Calculated properties

## Co [P6_3/mmc, hexagonal], hydrogen atoms inserted at random interstitial positions, 12.0 per 100 lattice sites, begun with parallel moments
DFT (PBEsol) results
mean size of an atom's magnetic moment: 1.36 μB
largest size of an atom's magnetic moment: 1.63 μB

## Os2Al3 [I4/mmm], antisite disorder, long-range order parameter 0.00, where 1 is ordered and 0 random, begun with parallel moments
DFT (PBEsol) results
remark: the lattice partly rebuilt itself on relaxing; a cell changed shape, which a film might not allow
mean size of an atom's magnetic moment: 0.00 μB
largest size of an atom's magnetic moment: 0.00 μB